orthorhombic Ba5NbN4F2 [Amm2] | DFT-r2SCAN | elastic tensor component C11 99.9 GPa | elastic tensor component C12 48.7 GPa | elastic tensor component C13 39.3 GPa | elastic tensor component C22 77.3 GPa | elastic tensor component C23 36.3 GPa | elastic tensor component C33 117 GPa